First-principles data

Task: estimate the r2SCAN+rVV10 result for SiMeCl3 adsorbed on amorphous HfO2 with 6.7 OH per nm² (adsorbed without dissociation, 0.84/nm²) (remark: one small patch, and a learned potential made the glass; at best metastable, as a reacted form is lower in r2SCAN+rVV10; a bond of the surface opens).
Answer: deformation energy of the substrate 1.88 eV, adsorbate strain energy (distortion/interaction analysis) 2.99 eV, interaction term of the adsorption energy, with adsorbate and surface in their deformed geometries -5.99 eV and nonlocal correlation contribution to the adsorption energy (dispersion) -0.51 eV

Task: estimate the r2SCAN+rVV10 result for AlMe3 adsorbed on fluorinated wurtzite ZnO(0001), with 5.6 bridging F per nm² (adsorbed without dissociation, 0.92/nm²) (remark: the slab has an unscreened polarization field; at best metastable, as a reacted form is lower in r2SCAN+rVV10; a bond of the surface opens).
Answer: deformation energy of the substrate 1.01 eV, adsorbate strain energy (distortion/interaction analysis) 1.28 eV, interaction term of the adsorption energy, with adsorbate and surface in their deformed geometries -4.32 eV and nonlocal correlation contribution to the adsorption energy (dispersion) -0.41 eV

Task: estimate the r2SCAN+rVV10 result for N2H4 adsorbed on β-Si3N4(0001) with 6.0 F and 6.0 NH per nm² (coverage 0.67 per nm², intact).
Answer: deformation energy of the substrate 0.14 eV, adsorbate strain energy (distortion/interaction analysis) 0.01 eV, interaction term of the adsorption energy, with adsorbate and surface in their deformed geometries -0.72 eV, nonlocal correlation contribution to the adsorption energy (dispersion) -0.20 eV, change in zero-point energy upon adsorption 0.08 eV and highest-frequency harmonic mode of the adsorbate 3570 cm^-1

Q: What does r2SCAN+rVV10 give for tBuOH adsorbed on bare W(110) (coverage 0.88 per nm², intact)?
A: The deformation energy of the substrate is 0.11 eV, the adsorbate strain energy (distortion/interaction analysis) is 0.10 eV, the interaction term of the adsorption energy, with adsorbate and surface in their deformed geometries is -1.42 eV and the nonlocal correlation contribution to the adsorption energy (dispersion) is -0.43 eV.

Q: What does r2SCAN+rVV10 give for TiBr4 on Ru(0001)-(1×1)-H with H in fcc hollow sites (adsorbed without dissociation, 0.99/nm²)?
A: The deformation energy of the substrate is 0.00 eV, the adsorbate strain energy (distortion/interaction analysis) is 0.00 eV, the interaction term of the adsorption energy, with adsorbate and surface in their deformed geometries is -0.58 eV, the nonlocal correlation contribution to the adsorption energy (dispersion) is -0.46 eV, the change in zero-point energy upon adsorption is 0.00 eV and the highest-frequency harmonic mode of the adsorbate is 396 cm^-1.

Q: What does r2SCAN+rVV10 give for BuSH adsorbed on Si(100)-(2×1), with one Cl on each dimer atom (adsorbed without dissociation, 0.85/nm²)?
A: The deformation energy of the substrate is 0.00 eV, the adsorbate strain energy (distortion/interaction analysis) is 0.00 eV, the interaction term of the adsorption energy, with adsorbate and surface in their deformed geometries is -0.36 eV and the nonlocal correlation contribution to the adsorption energy (dispersion) is -0.25 eV.

Q: What does r2SCAN+rVV10 give for EtNH2 adsorbed on α-cristobalite SiO2(101) with 2.4 OSiMe3 and 2.4 OH per nm² (adsorbed without dissociation, 0.61/nm²) (remark: distant slab atoms move, so it may depend on the cell's size; one of several forms of this termination)?
A: The deformation energy of the substrate is 0.40 eV, the adsorbate strain energy (distortion/interaction analysis) is 0.00 eV, the interaction term of the adsorption energy, with adsorbate and surface in their deformed geometries is -1.29 eV and the nonlocal correlation contribution to the adsorption energy (dispersion) is -0.34 eV.

Q: What does r2SCAN+rVV10 give for N2 on an isolated monolayer of MoS2 (adsorbed without dissociation, 0.72/nm²)?
A: The deformation energy of the substrate is 0.00 eV, the adsorbate strain energy (distortion/interaction analysis) is 0.00 eV, the interaction term of the adsorption energy, with adsorbate and surface in their deformed geometries is -0.09 eV, the nonlocal correlation contribution to the adsorption energy (dispersion) is -0.08 eV, the change in zero-point energy upon adsorption is 0.01 eV and the highest-frequency harmonic mode of the adsorbate is 2424 cm^-1.

Task: estimate the r2SCAN+rVV10 result for Ti(OEt)4 adsorbed on hydroxylated α-Al2O3(0001), with 15.3 bridging OH per nm² (adsorbed without dissociation, 0.73/nm²).
Answer: deformation energy of the substrate 0.45 eV, adsorbate strain energy (distortion/interaction analysis) 0.71 eV, interaction term of the adsorption energy, with adsorbate and surface in their deformed geometries -2.77 eV and nonlocal correlation contribution to the adsorption energy (dispersion) -0.74 eV

Task: estimate the r2SCAN+rVV10 result for EtOH adsorbed on bare Si0.5Ge0.5(100), with buckled dimers (p(2×2)) (adsorbed without dissociation, 0.82/nm²) (remark: one random arrangement of the alloy).
Answer: deformation energy of the substrate 0.18 eV, adsorbate strain energy (distortion/interaction analysis) 0.08 eV, interaction term of the adsorption energy, with adsorbate and surface in their deformed geometries -1.55 eV and nonlocal correlation contribution to the adsorption energy (dispersion) -0.24 eV

Q: What does r2SCAN+rVV10 give for NMe3 adsorbed on TiN(111), with a full layer of O in the places of the next N, and H on one O in three (adsorbed without dissociation, 1.08/nm²) (remark: an idealized termination)?
A: The deformation energy of the substrate is 1.53 eV, the adsorbate strain energy (distortion/interaction analysis) is 0.09 eV, the interaction term of the adsorption energy, with adsorbate and surface in their deformed geometries is -2.76 eV and the nonlocal correlation contribution to the adsorption energy (dispersion) is -0.35 eV.

Task: estimate the r2SCAN+rVV10 result for NH3 on an otherwise clean Ta(110) surface (adsorbed without dissociation, 0.81/nm²).
Answer: deformation energy of the substrate 0.26 eV, adsorbate strain energy (distortion/interaction analysis) 0.01 eV, interaction term of the adsorption energy, with adsorbate and surface in their deformed geometries -1.52 eV, nonlocal correlation contribution to the adsorption energy (dispersion) -0.15 eV, change in zero-point energy upon adsorption 0.10 eV and highest-frequency harmonic mode of the adsorbate 3533 cm^-1